[r2SCAN+D3(BJ)] Cu4As (space group I4/m), +2.4% uniaxial strain along [110], other dimensions held: density of electronic states g(E) within roughly 0.2 eV on either side of the Fermi level = 0.288 states/eV per atom, strain energy = 4.126 meV atom⁻¹, axial stress under uniaxial loading (tensile positive) = 4.252 GPa
[PBEsol] BeZnGe₂N₄ (space group I4̄, No. 82), under 4.5 GPa: εs = 9.9
[HSE06] CuAlSnSe₄ (space group I4̄, No. 82), (001) biaxial strain, ε = +2%: lattice strain perpendicular to the (001) planes = -1.904 %
[PBEsol] ordered Ga₁.₅Al₁.₅BSb₄ (space group R3m, No. 160): Hill-averaged shear modulus GH = 32.93 GPa, VRH Young's modulus = 83.34 GPa, C11 = 102.9 GPa, C12 = 36.76 GPa, C13 = 31.53 GPa, C33 = 128.7 GPa
[PET-OMAD-S (machine-learned potential)] La4Ru4Si3Ge (space group I4mm): mean atomic volume = 21.1 Å^3/atom
[optB88-vdW] CuGaSe2 (space group P3m1) (remark: doubtful): mean magnitude of the group velocity on the Fermi surface = 2.411 10⁵ m/s
[rMGGAC] KTl₂NbSe₄ (space group I4̄2m, No. 121): theoretical minimum direct band gap = 2.281 eV
[PBEsol] NbMo₂Al (space group Ama2, No. 40): theoretical band gap = 0.00 eV
[HSE06] indium antimonide-I: theoretical minimum direct band gap = 0.261 eV [measured: band gap 0.18 eV (zincblende, 298 K)]
[MACE-MPA-0 (machine-learned potential)] Ta2AsP (space group R3m) (remark: without LO-TO splitting): highest Γ-point phonon frequency = 351 1/cm
[r²SCAN] CaLaSe₂ (space group P4/mmm, No. 123): softest optical mode frequency at q = 0 (negative if unstable) = 82.61 1/cm
[PET-OMat-S (machine-learned potential)] AuAg₂Zn (space group I4̄m2, No. 119) (remark: without LO-TO splitting): highest Γ-point phonon frequency = 156 1/cm
[PET-MAD-S 1.6 (machine-learned potential)] La₂PdCuAl₄ (space group Amm2, No. 38): softest optical mode frequency at q = 0 (negative if unstable) = 79.00 1/cm
[HSE06] V4SiGe3 (space group R3): formation energy = -0.36 eV atom⁻¹
[PBEsol] LaAuZn₂Sn (space group Imm2, No. 44): density of electronic states g(E) within roughly 0.2 eV on either side of the Fermi level = 0.356 states/eV per atom, ħω_p (directional average) = 4.983 eV, direction-averaged ρλ = 15.35 10⁻¹⁶ Ω m²
[HSE06] B2PAs (space group Pmc21), +1.2% biaxial strain in the (001) plane: theoretical minimum direct band gap = 1.708 eV, strain energy = 4.889 meV atom⁻¹, direction-averaged in-plane stress σip (positive for tension) = 5.084 GPa
[BEEF-vdW] Nb₂MoZn (space group P4/mmm, No. 123): softest optical mode frequency at q = 0 (negative if unstable) = 135.5 1/cm
[PBEsol] Ag₅Si (space group P6̄2m, No. 189): mean atomic volume = 16.2 Å^3/atom
[r²SCAN] Al₆P₅As (space group P4̄m2, No. 115), uniaxially strained by -0.8% along [001]: mean atomic volume = 20.8 Å^3/atom
[r2SCAN+D3(BJ)] hexagonal GaTe (space group P63/mmc), -1.2% uniaxial strain along [1-100]: softest optical mode frequency at q = 0 (negative if unstable) = 16.12 1/cm
[r²SCAN] Ba₂CaWO₆ (barium calcium tungstate) (space group C2/m, No. 12): shortest Ba nearest-neighbour distance = 2.768 Å, longest Ba bond length in the first coordination shell = 3.206 Å
[r²SCAN] TiIrCu (space group I4mm, No. 107): formation energy = -0.55 eV atom⁻¹
[PBEsol] Sn4SiGe5 (space group R3m): bulk elastic modulus = 54 GPa
[PET-MAD-S 1.6 (machine-learned potential)] Pb₃SnSe₂Te₂ (space group R3m, No. 160): mean atomic volume = 31.8 Å^3/atom
[TPSSh] CsAgHfF₆ (space group P312, No. 149): mean atomic volume = 22.5 Å^3/atom
[HISS+SOC] Pb5GeSn4 (space group I-4m2), at 4 GPa: theoretical band gap = 0.00 eV
[PBEsol] AlPdGa (space group P6̄m2, No. 187) (remark: without LO-TO splitting): highest Γ-point phonon frequency = 229 1/cm
[HSE06] ordered Ge₀.₃Si₀.₇ (space group Imm2, No. 44), uniaxially strained by -0.5% along [010]: theoretical minimum direct band gap = 0.988 eV, strain energy = 0.271 meV atom⁻¹, axial stress under uniaxial loading (tensile positive) = -0.836 GPa
[optB88-vdW] GeTe (germanium telluride) (space group R3̄m, No. 166) (remark: doubtful: it includes the strain energy of another functional's geometry): energy per atom referenced to the R3m structure = 26.86 meV atom⁻¹
[HSE06] Ga₅Al₂As₄Sb₃ (space group R3m, No. 160), (101̄0) biaxial strain, ε = -1.5%: mean atomic volume = 25.0 Å^3/atom
[PBEsol] K2AcLuSe4 (space group P2/m): softest optical mode frequency at q = 0 (negative if unstable) = 52.25 1/cm, ε∞ (isotropic average) = 5.467, long-wavelength index of refraction (isotropic average) = 2.338
[vdW-DF2] InAlS₃ (space group R3m, No. 160), (0001) biaxial strain, ε = +1.5%: mean atomic volume = 25.2 Å^3/atom